First-principles data

Q: What does r²SCAN give for Cs3Ca2F7 (I4/mmm)?
A: The formation energy is -3.60 eV per atom.

Q: What does r²SCAN+rVV10 give for HgMg2Se3 (Cmc2_1)?
A: The crystallographic density Dx is 4.99 g/cc, the E_compound − E_competing phases is 32 meV/atom and the cohesive energy (E_coh) is 3.11 eV per atom.

Task: estimate the r²SCAN result for ZrCuSiAs-type LaMnAsO (P4/nmm).
Answer: magnetization M 0.00 μ_B/atom

Task: estimate the r²SCAN+rVV10 result for the (100) surface of La5Pb2As (Pbam).
Answer: E_surf 0.95 J/m^2